Simulation summary

Crystal, Space group, System, Theory, Remark, Result
rhombohedral Ac1 H1 O1(10-10) slab, R-3m, 4.8 Å film, HISS, doubtful: it includes the strain energy of another functional's geometry, specific surface energy 1.2 J/m²
tetragonal Bi2 O1 Sc4(100) slab, I4/mmm, 8.6 Å film, PBEsol, -, mean nearest-neighbor separation 2.487 angstrom; distance between the top and bottom atomic planes of the slab 7.046 angstrom; shortest nearest-neighbor distance 2.089 angstrom
CdO, Fm-3m, "Se substituting for Cd, 1 in 16", LDA, -, N(E) within ~0.4 eV of EF 0.070 states/eV per atom
tetragonal Fe4 Pt1, I4/m, "substitutional Zn on the Pt site (Zn_Pt), 1 in 5", PBEsol, -, N(E) within ~0.4 eV of EF 0.822 states/eV per atom; spin polarization ratio near the Fermi energy -21.69 %; total spin magnetic moment of the cell 53.17 μ_B; largest on-site spin moment 2.655 μ_B
rhombohedral In2 Mn1 O6 Sn1, R3, -, PBEsol, -, N(E) within ~0.4 eV of EF 0.214 states/eV per atom; spin polarization ratio near the Fermi energy 94.13 %; largest on-site spin moment 4.146 μ_B
hexagonal Al2 B1 Fe6, P-62m, "neutral Fe antisite on the Al site (Fe_Al), 27-atom cell", vdW-DF2, -, N(E) within ~0.4 eV of EF 0.914 states/eV per atom; spin polarization ratio near the Fermi energy -23.85 %; total spin magnetic moment of the cell 35.74 μ_B; largest on-site spin moment 2.097 μ_B
Zr2VSe6, -, sheet, HSE06, -, largest on-site spin moment 1.164 μ_B
orthorhombic Al5 Co6 Ta1(010) slab, Cmmm, 18.3 Å film, PBEsol, -, specific surface energy 2.1 J/m²
scheelite-type calcium wolframate, -, "substitutional Fe on the W site (Fe_W), 25% Fe", r2SCAN, doubtful: two programs disagree under PBEsol, calculated largest energy gap near the Fermi level 1.725 eV
trigonal Cd6 S2 Se3 Te1, P31m, -, rSCAN, -, directional harmonic mean hole mass ⟨1/mh*⟩⁻¹ 0.283 m₀
monoclinic C4 Mo5 N4 Ta3, Cm, "substitutional B on the C site (B_C) (site 3 of 3), 1 in 8", r²SCAN+SOC, -, N(E) within ~0.4 eV of EF 0.313 states/eV per atom
CsAlSe2, Ama2, "(110) surface, 8.3 Å film", r²SCAN+D4, -, E_vac − E_VBM 5.2 eV
orthorhombic Cu2 Mg1 Se4 Sn1, Pmn2_1, -, PET-OMat-S (machine-learned potential), -, formation energy from the elements -0.5 eV per atom
tetragonal Ag1 Au4, I4/mmm, "neutral Ag antisite on the Au site (Ag_Au) (next to 4 Ag and 8 Au), 25-atom cell", OFR2, -, N(E) within ~0.4 eV of EF 0.260 states/eV per atom
tetragonal Br1 Cl5 K2 Ti1, I4mm, -, HSE06, -, formation energy from the elements -1.9 eV per atom
rhombohedral Ir1 Ru3 S8, R-3, -, MACE-MPA-0 (machine-learned potential), -, formation energy from the elements -0.5 eV per atom
triclinic ordered MgPbSe1.5Te0.5, P1, "neutral Se self-interstitial (Se_i), 32-atom cell", HSE06, -, calculated largest energy gap near the Fermi level 1.742 eV; calculated E_LUMO − E_HOMO 1.742 eV
tetragonal NpAs2 (neptunium diarsenide), P4/nmm, "neutral Np vacancy (V_Np), 24-atom cell", PBEsol, -, N(E) within ~0.4 eV of EF 1.828 states/eV per atom; spin polarization ratio near the Fermi energy 66.93 %; largest on-site spin moment 2.709 μ_B
Er1 Zn1, -, "(110) slab, about 7 Å thick", PBEsol, -, magnetization M 1.2 Bohr magnetons per atom
GeAs2Te4, R-3m, -, HISS, -, calculated smallest direct gap 0.623 eV; directional harmonic mean hole mass ⟨1/mh*⟩⁻¹ 0.177 m₀
tetragonal Rh1 Ta1 Zr2(110) slab, P4/mmm, 7.0 Å film, PBEsol, -, work function 4.2 eV
RuNi3Al4, Cmmm, "Au substituting for Ru, 1 in 4", r2SCAN, -, substitution energy E_sub 1.3 eV
Ti2GaC MAX phase, -, "substitutional In on the Ti site (In_Ti), 1 in 16", PBEsol, -, substitution energy E_sub 3.5 eV
Hg5 Mn2, -, "(100) slab, about 10 Å thick, with Au for the outermost Hg", HSE06, -, calculated band gap 0.0 eV
rhombohedral Cu3 Pt5, R-3m, -, SevenNet-0 (machine-learned potential), -, bulk modulus 204 GPa
orthorhombic Al2 Mg1 Pd1 Pt2 Zr3, Amm2, -, PBEsol, -, formation energy from the elements -0.9 eV per atom
monoclinic Al1 Ga4 In1(010) slab, C2/m, 9.6 Å film, PBEsol, doubtful, N(E) within ~0.2 eV of EF 0.339 states/eV per atom
chalcopyrite zinc tin diarsenide, -, "substitutional Pb on the Zn site (Pb_Zn), 1 in 8", r2SCAN, -, lattice parameter along the a axis 5.945 angstrom; cell length c 11.89 angstrom; average distance from the dopant site to its 4 nearest neighbors 2.808 angstrom; atomic volume change ΔΩ/Ω0 3.855 %
Ga6PAs5, P-4m2, "neutral Ga vacancy (site 3 of 3), 24-atom cell, from the pure elements", SCAN, doubtful: it includes the strain energy of another functional's geometry, formation energy E_f 4.0 eV
monoclinic Sb1 Se2, C2/m, "freestanding sheet, 4 layers", HSE06+D3, -, mean nearest-neighbor separation 2.498 angstrom; vertical distance between the top and bottom atoms 18.37 angstrom; average interlayer distance d 5.091 angstrom
BaPo, Fm-3m, "Sr substituting for Ba, 1 in 16", r2SCAN, -, lattice parameter along the a axis 7.182 angstrom; average distance from the dopant site to its 6 nearest neighbors 3.523 angstrom; atomic volume change ΔΩ/Ω0 -0.839 %
Ag2 Ga1 Y8, -, "(100) slab, about 8 Å thick (on the ordered crystal's own axes), with Cu for the outermost Ag", PBEsol, -, mean nearest-neighbor separation 2.818 angstrom; vertical distance between the top and bottom atoms 6.182 angstrom; separation between a replacement atom and the closest atom in the rest of the thin film 2.600 angstrom